DFT results

δ-niobium dihydride, r2SCAN structure by r2SCAN with spin–orbit coupling → Sharvin conductance per unit area through the (001) plane 0.940 ×10¹⁵ S/m², Sharvin conductance per unit area through the (110) plane 0.909 ×10¹⁵ S/m², Sharvin conductance per unit area through the (111) plane 0.898 ×10¹⁵ S/m²
amorphous 4:1:1 indium-gallium-zinc oxide, In atom (bonded to 5 O at 2.07 to 2.27 Å), defect-free, quenched sample 1 by r²SCAN (remark: such values missed their lab check, which had only other elements; a learned potential made the glass) → ¹¹⁵In quadrupolar coupling constant C_Q 230 MHz, asymmetry parameter η of the electric field gradient tensor 0.59
pristine rhodium (111) substrate, C atom (in C2H5; bonded to 3 H and C) of reacted ZnEt2 (split into C2H5Zn (on Rh) and C2H5 (on Rh)), coverage 1.01 per nm² by r2SCAN on r2SCAN+rVV10 geometries (remark: other products may be lower) → Bader effective charge of carbon in the ground state -0.03 e, Q_Bader of C (final state, incl. core-hole charge) -1.11 e, core-hole-induced increase in the adsorbate's Bader electron count (overestimates CT) 0.55
palladium silicide (Pd2Si) [P-62m], Si self-interstitial by PBEsol (remark: the same calculation in r2SCAN missed its lab check on diffusion in compounds; a lower path may exist; the crystal distorts easily, so it may depend on the cell) → basal-plane migration energy 3.36 eV, activation energy for diffusion in the basal plane (formation + migration), stoichiometric crystal at 300 °C 4.10 eV
initially bare W(110), after adsorbing 3.5 H per nm², 0.85 nm² cell by r2SCAN+rVV10 → number of broken back bonds per cell 0.0
amorphous SiO2 surface with an OH density of 4.1 nm⁻², trimethylindium adsorbed, 1.45 nm² cell by rev-vdW-DF2//r2SCAN+rVV10 (remark: not checked against measurements; one patch of a glass that a learned potential made; the slab has a lower form) → energy of molecular adsorption, with negative values meaning bound -0.62 eV
amorphous In-Ga-Zn oxide (In:Ga:Zn = 1:1:2), O atom (neighbours Zn at 1.93 Å (which has 4 O), Zn at 2.01 Å (4 O), Zn at 2.03 Å (4 O), In at 2.11 Å (5 O)), defect-free, quenched sample 2, 1 eV broadening, energy scale calibrated to ZnO's measured peak by LAK with a full core hole on r2SCAN geometries (remark: such values missed their lab check; a learned potential made the glass) → photon energy at which the O K-edge absorption cross section first reaches 0.25 Mb 532.12 eV, E_centroid (O K-edge XAS, 528–548 eV) 538.49 eV, E_peak (O K-edge XAS, peak 1 of 3) 534.3 eV, O K-edge XAS peak position (peak 2 of 3) 537.4 eV, position of the 3rd of 3 oxygen K-edge X-ray absorption peaks 543.2 eV
amorphous 1:3:6 indium-gallium-zinc oxide, hydroxyl's H at interstitial H (charge +1) by LAK on r2SCAN geometries (remark: such values missed their lab check, which had only other elements; a learned potential made the glass; some sites aren't minima in HSE06; some sites include a lasting rearrangement of the glass) → size of the quadrupole coupling C_Q of ²H (mean over the 3 sites where its O is bonded to 3 Zn) 0.192 MHz
bare RuAl(110), surface Ru atom (bonded to H, 6 Al and 4 Ru; level with the adsorbate-free surface's top heavy atom; one of 2 alike) beside reacted SiH3Cl (split into SiH (on Ru), 2 × H (on Ru) and Cl (on Al and Ru)), coverage 1.00 per nm² by r2SCAN ΔSCF on r2SCAN+rVV10 geometries (remark: its lab check passed, but had no case like this; its calibration, in a metal, may not carry over; other products may be lower) → Ru 3d5/2 core-electron binding energy (CEBE) from EF on a scale anchored to one measured line 278.61 eV
SiMe3(NMe2) adsorbed on bare amorphous InGaZnO4, coverage 0.86 per nm², intact by rev-vdW-DF2//r2SCAN+rVV10 (remark: not checked against measurements; one small patch, and a learned potential made the glass) → Ead (negative values indicate attraction to the surface) -1.67 eV
β-Si3N4(0001) (6.0 NH2/nm², 6.0 NH/nm²), Cl atom (in Cl2Hf; bonded to Hf; one of 2 alike) of the adsorbed product of the step N-H* + N-HfCl3* → (N)2HfCl2* + HCl (earlier: HfCl4 binds at N-H and loses Cl as HCl), coverage 0.67 per nm² by HSE06 ΔSCF on r2SCAN+rVV10 geometries (remark: not checked against measurements; the product may have lower forms) → Cl 2p3/2 XPS chemical shift referenced to the Cl atom bonded to Hf in the free HfCl4 molecule -3.99 eV
clean (0001) surface of ruthenium, full inhibitor layer of acetic acid (bound by AcOH → C2H3O2* + ½ H2), 1.57 nm² cell, 7.6 molecules per nm² by r2SCAN+rVV10 → maximum gap diameter in the layer after loss of its most weakly bound molecule 2.1 Å, van der Waals surface coverage 0.99, diameter of the largest gap in the layer 0.4 Å, average height of each molecule's highest atom above the surface 4.6 Å
the aqueous conversion of [Co(C2H7NO)2(H2O)2]²⁺ (octahedral, quartet, ligand bound by 2 alcohol OH and 2 amine N, protonated at coordinated alcohol O ×2) to [Co(C2H7NO)2(H2O)3]²⁺ (octahedral, quartet, ligand bound by 1 alcohol OH and 2 amine N, protonated at alcohol O and coordinated alcohol O), balanced by liquid water; ligand, in any protonation state: ethanolamine by ωB97M-V/SMD//B3LYP-D4 with no outer waters (remark: not checked against measurements) → standard Gibbs energy difference (products − reactants) at 25 °C 19.9 kJ mol⁻¹
gallium nitride (GaN), defect pair of a N self-interstitial and a N self-interstitial, charge +1, spin 1/2, about C1 symmetry, nucleus: Ga with 4 N at 1.93 to 1.94 Å, 2.72 Å from the atom with the most spin by DD-PBE0 on HSE06 geometries (remark: the isotropic part lacks core polarization) → A_iso(⁶⁹Ga) 56.2 MHz, axial hyperfine coupling constant b of ⁶⁹Ga (with A∥ = a + 2b) 3.86 MHz
clean (110) surface of molybdenum, bis(acetylacetonato)dioxomolybdenum adsorbed on a full inhibitor layer of bis(dimethylamino)dimethylsilane (bound by SiMe2(NMe2)2 → SiC6H17N2* + ½ H2; 2.0 per nm²), 1.54 nm² cell by transition-state theory on r2SCAN+rVV10 (remark: not checked against measurements; it binds more strongly between the inhibitors; the adsorbed precursor is ionized, so this holds only at about one per cell; with estimated vibrations) → Arrhenius activation energy Ea,des for desorption of the intact molecule, T = 250 °C 1.11 eV, lg(A/s⁻¹) for desorption of the undissociated molecule, T = 250 °C 18.6, 150 °C rate constant for desorption as the intact molecule, as log10(k/s⁻¹) 5.3, 250 °C rate constant for desorption as the intact molecule, as log10(k/s⁻¹) 7.9, 350 °C rate constant for desorption as the intact molecule, as log10(k/s⁻¹) 9.6
SiClF_ads → SiF_ads + Cl_ads on silicon-terminated TiSi2(111) with the C54 structure by RPBE//rev-vdW-DF2 (remark: not checked against measurements) → surface reaction energy ΔE, each adsorbate in its own cell 0.35 eV
reaction Ir(acac)(CO)2(g) + 3/2 O2(g) → Ir(s) + 7 CO(g) + 7/2 H2(g), acac: acetylacetonate by CCSD(T) with measured sublimation enthalpies → reaction enthalpy at 298 K -1.18 eV
4H-silicon carbide [P63mc], Si vacancy, on the quasi-cubic site of Si, net spin 2 μB at charge -2 and 1 μB at charge -3 by DD-r2SCAN (remark: such values missed their lab check) → vertical emission energy for radiative electron capture at charge state -2 0.27 eV, E_opt (vertical), electron photoionization to the conduction band from charge -3 1.00 eV, vertical optical emission energy, defect to valence band, charge -3 before capture 2.50 eV, E_opt (vertical), hole photoionization to the valence band from charge -2 3.23 eV
elementary step CHCHCH* + * → C2H2* + CH* on Si-terminated NiSi2(111) by harmonic transition-state theory on optB88-vdW//rev-vdW-DF2 (remark: the same calculation in rev-vdW-DF2 missed its lab check on barriers) → log10 of the forward rate constant in s⁻¹ at 200 °C -12.0, log10 of the forward rate constant in s⁻¹ at 300 °C -7.6, log10 of the forward rate constant in s⁻¹ at 400 °C -4.5, log10 of the site-normalized backward rate constant in s⁻¹ at unit coverages, 300 °C 2.0
surface reaction NH(ads) → H(ads) + N(ads) on Si-terminated Mo5Si3(110) by rev-vdW-DF2 (remark: not checked against measurements) → surface reaction energy ΔE, each adsorbate in its own cell 0.24 eV
HfO2 [Pca21], interstitial As, in the lowest form on its migration path by PBEsol (remark: a rival form or path lies close; not checked against measurements) → relaxation volume (charge state -1, electron reservoir at the VBM) 21.7 Å3, V_rel (q = -1, EF = CBM) 19.9 Å3
gas-phase WO2(NH2)2 fragmentation yielding WO2(NH2) and NH2 by ωB97M-V//ωB97X-D3(BJ) (remark: not checked against measurements) → BDE at 0 K 4.30 eV
the gas-phase dissociation CoBr(CO)⁺ → Co(CO)⁺ + Br by ωB97M-V//ωB97X-D3(BJ) (remark: not checked against measurements) → E_diss at 0 K 2.03 eV
gaseous SiF2I, name: difluoroiodosilyl radical by binary-encounter-Bethe (BEB) theory on Hartree-Fock orbitals with an ωB97M-V threshold (remark: not checked against measurements) → maximum total ionisation cross section by electron impact 8.94 Å², electron energy at the peak of the ionisation cross section 72 eV